Simulation summary

SG4 run on SnInTe [R-3m, no. 166] finished: computed bandgap energy = 0.00 eV
r2SCAN+D4 run on (1 0 0) Al2Au3 surface [Pnma, no. 62], 11.9 Å film finished: surface energy = 1.53 J/m2
r2SCAN meta-GGA run on delafossite copper indium oxide [R-3m, no. 166], rhenium substitutional on indium, 1 in 7 (remark: doubtful: the moment doesn't fit the electron count, so bands are partly filled on this k-mesh) finished: net spin magnetic moment per cell = 2.889 μB, largest on-site spin moment = 1.747 μB
r2SCAN meta-GGA run on Co3FeSc2 [R-3m, no. 166], gold substitutional on iron, 1 in 4 finished: lattice parameter along the a axis = 4.935 angstrom, cell parameter along the c axis = 12.14 angstrom, ⟨d⟩ from the doped site to its 6 NNs = 2.578 angstrom, ΔV_atom/V_atom = 2.400 %
r2SCAN-L run on ZnSnSe2 [P63mc, no. 186], two-dimensional crystal, 2 layers finished: computed Eg^dir = 0.977 eV
BEEF-vdW run on (0 1 0) PtNbSi surface [Pnma, no. 62], 5.7 Å film finished: work function = 4.76 eV
HSE06 hybrid DFT run on HfGeSiN4 [Cm] finished: computed largest eigenvalue gap in the neighborhood of the Fermi level = 3.061 eV, computed HOMO-LUMO gap = 3.061 eV
HSE06 hybrid DFT run on (1 0 1) NiRu2Y3 surface [P4/mmm, no. 123], 9.6 Å film finished: computed bandgap energy = 0.00 eV
SOGGA run on ZnIr2Hf [Fm-3m, no. 225], lithium substitutional on zinc, 1 in 8 (remark: doubtful) finished: density of states within about 0.4 eV of the Fermi energy = 0.184 states/eV per atom
HSE06 hybrid DFT run on Sb6S2Te7 [C2/m, no. 12] finished: computed largest eigenvalue gap in the neighborhood of the Fermi level = 0.585 eV, computed HOMO-LUMO gap = 0.585 eV
PBEsol+DMFT run on CoTi3Zr3S2 [P-62m, no. 189] finished: largest long-lived d-shell local moment in the paramagnetic state = 0.150 μB, maximum instantaneous local moment of a d shell = 1.617 μB, ratio of the quasiparticle effective mass to the band mass = 1.138
MACE-MPA-0 (machine-learned potential) run on FeV4Ge3 [I4/mcm, no. 140] finished: isotropic shear modulus μ (Hill approximation) = 83.33 GPa, Young's modulus E in the Hill approximation = 217.1 GPa, elastic stiffness constant C11 = 321.9 GPa, elastic stiffness constant C12 = 118.2 GPa, elastic stiffness constant C13 = 113.3 GPa, elastic stiffness constant C33 = 314.4 GPa
r2SCAN meta-GGA run on AlCoBe4 [F-43m, no. 216], palladium substitutional on cobalt, 1 in 8 finished: lattice parameter along the a axis = 5.969 angstrom, ⟨d⟩ from the doped site to its 16 NNs = 2.544 angstrom, ΔV_atom/V_atom = 1.674 %
HSE06 hybrid DFT run on In4Au3AgO8 [R-3m, no. 166] finished: CBM effective mass = 0.46 m0
r2SCAN meta-GGA run on Zn3Cu2Nb [P4/mmm, no. 123], tin substitutional on zinc (14-fold site), 1 in 12 finished: density of states within about 0.4 eV of the Fermi energy = 0.325 states/eV per atom
GGA-PBEsol run on (1 0 0) Rh3FeSc4 surface [I4/mmm, no. 139], 4.5 Å film finished: net magnetization = 0.23 Bohr magnetons per atom